Simulation summary

crystal	system	method	remark	result
melt-quenched amorphous InGaZnO$_4$ (quench rate 3 K/ps)	Zn atom (with a share of the trapped electrons; neighbours O at 1.93, 2.05 and 2.20 Å; nearest metal Ga at 2.39 Å; 4.01 Å from the defect) at interstitial H (charge -1; as a hydroxyl; nearest metals Ga at 2.4 Å, Zn at 2.5 Å, Zn at 2.6 Å, In at 2.7 Å and In at 2.8 Å)	LAK ΔSCF on r2SCAN geometries	not checked against measurements; a learned potential made the glass; metals trap two of the electrons, and in HSE06 such forms are almost never as stable as charge +1; includes a lasting rearrangement of the glass; without the cell's charged background, about 0.2 eV higher per unit of positive charge	Zn 2p core-level binding energy shift relative to the Zn average in the defect-free film 0.05 eV
α-cristobalite SiO2(101) with 4.9 single silanols per nm²	reaction Zn-O-H* + HfCl4 → Zn-O-HfCl3* + HCl (next cycle's ligand exchange; following O-H* + ZnMe2 → O-ZnMe* + CH4 and then O-ZnMe* + H2O → O-Zn(OH)* + CH4; the grafted Zn is bonded to one O and one OH of the surface), 1.63 nm² cell	transition-state theory on RPBE//r2SCAN+rVV10	r2SCAN+rVV10 missed its lab check on barriers; the products lie above the transition state	common logarithm of the rate constant in s⁻¹ for the adsorbed reactant to cross the barrier at 100 °C -1.6; common logarithm of the rate constant in s⁻¹ for the adsorbed reactant to cross the barrier at 200 °C 1.6; common logarithm of the rate constant in s⁻¹ for the adsorbed reactant to cross the barrier at 300 °C 3.7; common logarithm of the rate constant in s⁻¹ for the adsorbed reactant to cross the barrier at 400 °C 5.1
adsorbate-free Pt(111)	one impact of a neutral 6.8 eV Xe atom, incident at 45° from the normal, on a line that passes 0.89 Å from Pt at the top and 1.11 Å from Pt at the top, slab at 0 K, depths below the host's highest atom, negative above it	r2SCAN molecular dynamics	one trajectory, not a mean	distance from the projectile to the nearest atom at 118.7 fs 2.12 Å; distance from the projectile to the nearest atom at 141.7 fs 2.46 Å; distance from the projectile to the nearest atom at 200.7 fs 3.55 Å; distance from the projectile to the nearest atom at 229.4 fs 3.74 Å; distance from the projectile to the nearest atom at 258.1 fs 4.02 Å; distance from the projectile to the nearest atom at 315.9 fs 4.83 Å
aqueous cleavage of the Ga-O bond of Ga(OH)2(H2O)-OSn(OH)3 (a cluster model of an oxide of In, Ga, Zn or Sn, such as IGZO or ITO) by water	3 further explicit waters, in pure water, hydrolysis	LC-ωPBE-D3(BJ)/SMD//B3LYP-D4	this method missed its lab check; includes the metal's uptake of water; the metal may hold too few waters; forms with a further bridge, which can be much lower, were left out	complexation free energy at 25 °C (reactant complex minus separated reactants) -38.0 kJ mol⁻¹; relative Gibbs free energy of the Ga–O cleavage TS at 25 °C (separated reactants = 0) -10.4 kJ mol⁻¹; relative Gibbs energy of the post-reaction complex (25 °C, separated reactants as zero) -37.7 kJ mol⁻¹
H interstitial in amorphous In-Ga-Zn-O (In:Ga:Zn = 3:2:1)	174-atom sample no. 3, Fermi level at the conduction band minimum, against ½H2	HSE06	a learned potential made the glass; the activation energy is too high, to judge by measurements	formation energy of the most stable site plus percolation barrier for migration, charge +1 0.22 eV
AlAs	Se replacing As ($\mathrm{Se_{As}}$), charge +1, no free-carrier scattering, 1e20 defects/cm³	PBEsol (partly with r2SCAN force constants) + T-matrix and Boltzmann transport	the same calculation in r2SCAN missed its lab check on dopants that give free carriers; the defect's scattering is probably a little low; the change in the bonds probably reaches beyond the atoms calculated	mean phonon-defect scattering rate τ⁻¹ at a frequency of 0.5 THz 0.00075 ns⁻¹; mean phonon-defect scattering rate τ⁻¹ at a frequency of 1 THz 0.015 ns⁻¹; mean phonon-defect scattering rate τ⁻¹ at a frequency of 1.5 THz 0.11 ns⁻¹; mean phonon-defect scattering rate τ⁻¹ at a frequency of 2 THz 0.87 ns⁻¹; mean phonon-defect scattering rate τ⁻¹ at a frequency of 3 THz 5.5 ns⁻¹; mean phonon-defect scattering rate τ⁻¹ at a frequency of 4 THz 3.5 ns⁻¹
a-In–Ga–Zn–O with cation ratio In:Ga:Zn = 1:1:4	Zn atom (bonded to 5 O; 3.85 Å from the defect) at interstitial H (charge +1; as a hydroxyl; nearest metals Ga at 2.5 Å, Zn at 2.5 Å, Zn at 2.6 Å, Zn at 2.7 Å and In at 2.8 Å)	LAK on r2SCAN geometries	such values missed their lab check; a learned potential made the glass	⁶⁷Zn quadrupole coupling constant (C_Q) 29.9 MHz
reaction of OH⁻ with GeH(GeH$_3$)$_2$-H (a germanium cluster model) in water that breaks the Ge–H bond	3 further explicit waters, etchant at 1 mol/L, an alternative to the lowest path found, direct path with no adduct	LC-ωPBE-D3(BJ)/SMD//B3LYP-D4	this method missed its lab check; ωB97M-V's barriers for Ge and SiGe are far above those from measured etch rates	largest free energy barrier at 25 °C measured from the reactants or any preceding minimum 139.4 kJ mol⁻¹